{"formula": "Langmuir–Hinshelwood step H2* + Br* → HBr* + H* on the (110) surface of Mo precovered with 3.6 Br per nm²", "case": "in-plane cell area 1.12 nm²", "xc": "harmonic transition-state theory on optB88-vdW//rev-vdW-DF2", "remark": "the same calculation in rev-vdW-DF2 missed its lab check on clean surfaces' barriers; no saddle was found on the path", "log10 of the forward rate coefficient in s⁻¹ per surface site at 200 °C, for unit coverages of the reactants": -6.1, "log10 of the forward rate coefficient in s⁻¹ per surface site at 300 °C, for unit coverages of the reactants": -2.6, "log10 of the forward rate coefficient in s⁻¹ per surface site at 400 °C, for unit coverages of the reactants": -0.2, "log10 of the reverse reaction rate per site in s⁻¹ at unit coverages and 300 °C": 9.0}
{"formula": "O-vacancy defect in a-InGaZnO4 cooled at 270 K ps⁻¹", "case": "realization no. 3 of the 168-atom cell", "xc": "HSE06 (relaxed in HSE06) + transition-state theory with r²SCAN prefactors", "remark": "a learned potential made the glass; not checked against measurements; corrected for the glass's own relaxation", "Ea from an Arrhenius fit of the defect diffusivity over 100–400 °C, charge state +2 [eV]": 1.33, "log10 of the diffusion pre-exponential factor D0 in cm²/s, charge state +2, 100 to 400 °C": -1.9}
{"formula": "wurtzite AlN with Ca on 8.33% of the cation sites and Ta on 4.17% of the cation sites", "case": "stress-free, one quasi-random Al42Ca4Ta2N48 cell, single domain", "xc": "r2SCAN", "remark": "not checked against measurements", "e33 [C/m2]": 1.63, "e31 [C/m2]": -0.56, "e15 [C/m2]": -0.32, "clamped-film piezoelectric coefficient e31,f [C/m2]": -1.18}
{"formula": "deprotonation of [Ni(C2H6O7P2)(H2O)4] to [Ni(C2H5O7P2)(H2O)4]⁻ and H⁺ in aqueous solution", "case": "ligand, in any protonation state: 1-hydroxyethane-1,1-diphosphonate", "xc": "ωB97M-V/SMD//B3LYP-D4 with no outer waters and a literature proton hydration energy", "remark": "this method missed its lab check; the method's mean absolute error on like measurements is 4.1 log units", "pK_a at 25 °C": 5.1, "standard Gibbs free energy change for the reaction at 25 °C [kJ/mol]": 28.9}
{"formula": "amorphous SiO2 with 4.1 OH per nm²", "case": "reaction [C5H9O2]* + Ru(tmm)(CO)3 → [C5H9O2]Ru(tmm)(CO)2* + CO (Ru(tmm)(CO)3 = tricarbonyl(trimethylenemethane)ruthenium) at a full inhibitor layer of pivalic acid (bound by tBuCOOH + OH* → C5H9O2* + H2O; 2.8 per nm²), less one molecule per cell,, 1.45 nm² cell, gas at 10 Pa", "xc": "transition-state theory on optB88-vdW//r²SCAN+rVV10", "remark": "not checked against measurements; one patch of a glass that a learned potential made; the slab has a lower form; with estimated vibrations", "Arrhenius desorption energy E_des of the gaseous product, T = 250 °C [eV]": 0.25, "log10 k in s⁻¹ for the product desorption step at 250 °C": 12.7}
{"formula": "rutile TiO2 with 2 Y for Ti and 1 Mo for Ti in 8 formula units", "case": "lowest arrangement found, stress-free, space group Imm2, the ideal rutile cell's axes a ≤ b", "xc": "LDA", "remark": "not checked against measurements; undoped rutile TiO2 comes out much too soft; includes local shifts around the defects", "mean polar displacement Δ_Ti along a [Å]": 0.038, "mean Ti polar displacement along the b axis [Å]": 0.038, "polar displacement parallel to c averaged over titanium sites [Å]": 0.000}
{"formula": "sphalerite-structure GaN:(Li,Nb) with 8.33 at.% Li and 8.33 at.% Nb relative to all cations", "case": "zero pressure, one Ga40Li4Nb4N48 SQS", "xc": "r²SCAN+rVV10", "remark": "not checked against measurements", "lattice parameter a [Å]": 4.522}
{"formula": "the reaction cyclo[CH2CHCHCHCHCHCHCH]* → cyclo[CCHCH2CHCHCHCHCH]* + H* on Cu(111)", "xc": "harmonic transition-state theory on RPBE//rev-vdW-DF2", "log10 of the forward rate constant in s⁻¹ at 200 °C": -1.9, "log10 of the forward rate constant in s⁻¹ at 300 °C": 0.8, "log10 of the forward rate constant in s⁻¹ at 400 °C": 2.7, "log10 of the reverse reaction rate per site in s⁻¹ at unit coverages and 300 °C": 7.5}
{"formula": "AlN(0001) covered by 3/4 ML NH2 + 1/4 ML NH3 at Al atop sites", "case": "band of the rock of NH3 bonded to Al (6 modes per cell), in-plane cell area of 1.0 nm²", "xc": "rev-vdW-DF2", "remark": "not checked against measurements; the slab has an unscreened polarization field", "IR intensity per cell with the field normal to the surface [km/mol]": 7.3}
{"formula": "RuAl (CsCl structure) Σ3 (111)[1-10] STGB containing Al substituted for Ru", "case": "solute coverage of 3.24 nm⁻²", "xc": "PBEsol + Landauer transport", "remark": "the same calculation in r2SCAN missed its lab check on pure metals' clean boundaries; may not be converged", "additional specific resistance due to the solute [fΩ m²]": 0.66, "areal resistance [fΩ m²]": 2.15, "mean electron reflection probability [%]": 74.9, "specific Landauer conductance (per unit area) [×10¹⁵ S/m²]": 0.3479}
{"formula": "WC", "sg": "P-6m2, #187", "case": "H bound to the C vacancy, H adjacent to 6 W and 8 C, including the cost of creating the C vacancy, relative to gas-phase H2 and pure carbon", "xc": "r2SCAN", "remark": "not checked against measurements", "solution energy without ZPE correction [eV]": 2.90, "dissolution energy including zero-point vibrational energy [eV]": 2.87}
{"formula": "interstitial H in amorphous In-Ga-Zn oxide (In:Ga:Zn = 2:1:2)", "case": "161-atom sample no. 4", "xc": "r2SCAN", "remark": "a learned potential made the glass; the activation energy is too high, to judge by measurements; corrected for the glass's own relaxation", "percolation barrier for migration, referenced to the deepest site, charge +1 [eV]": 1.32}
{"formula": "clean m-ZrO2(-111)", "case": "C atom (in C5HF6O2; bonded to O and 2 C; one of 2 alike) of reacted hexafluoroacetylacetone (enol) (split into C5HF6O2 (on Zr) and H (on O)), surface concentration Γ = 0.75 nm⁻²", "xc": "r²SCAN ΔSCF on r²SCAN+rVV10 geometries", "remark": "its lab check passed, but had no case like this; other products may be lower; less sure, as electrons probably drifted into a level that the hole pulls down", "C 1s binding energy (referenced to the vacuum level of the adsorbate-free surface, calibrated to one measured line) [eV]": 292.93}
{"formula": "β-Ga2O3", "sg": "C2/m, #12", "case": "missing Ga atom (v_Ga), charge +2, spin 3/2, on the Ga site with 4 O at a mean 1.84 Å, about C1 symmetry, nucleus: O with 1 O at 1.31 Å and 2 Ga at 2.01 to 2.22 Å, 5.48 Å from the atom with the most spin", "xc": "HSE06", "remark": "a lower, rearranged state exists; the state is in doubt; the ground state is unsure", "isotropic part of the ¹⁷O hyperfine tensor [MHz]": -12.1, "electron–nuclear dipolar coupling constant T for ¹⁷O (A∥ = A_iso + 2T) [MHz]": -20.9, "¹⁷O quadrupolar coupling constant CQ [MHz]": -13.6, "EFG asymmetry (Vxx − Vyy)/Vzz": 0.43, "spin density integrated over the atom's Voronoi cell [electrons]": 0.346, "local s-channel spin population (PAW-sphere projection) [electrons]": 0.006}
{"formula": "adsorbate-free (111) surface of CoSi2 with Si/Co/Si as its top three atomic layers", "case": "surface Si atom (bonded to 3 Co and 3 Si, and to O of the adsorbate; 0.1 Å below the adsorbate-free surface's top heavy atom) beside reacted AlMe2(OiPr) (split into C4H10AlO (on Co and Si) and CH3 (on Si)), surface concentration Γ = 0.91 nm⁻²", "xc": "r²SCAN ΔSCF on r²SCAN+rVV10 geometries", "remark": "its lab check passed, but had no case like this; other products may be lower", "Fermi-referenced Si 2p3/2 XPS binding energy calibrated to a single measured peak [eV]": 99.72, "Si 2p3/2 relative binding energy (substrate line set to zero) [eV]": 0.33, "initial-state contribution to the Si 2p3/2 core-level shift relative to the substrate peak [eV]": 0.29, "final-state relaxation term in BE(Si 2p3/2) − BE(substrate Si 2p3/2) [eV]": 0.04}
{"formula": "CH on Ru(0001) in the presence of 9.8 nm⁻² of preadsorbed CH", "case": "in-plane cell area 1.02 nm²", "xc": "rev-vdW-DF2", "adsorbate net charge from Bader charge analysis [e]": -0.43, "adsorbate-induced work function change [eV]": -0.08, "highest harmonic vibrational frequency of the adsorbate [cm^-1]": 2987}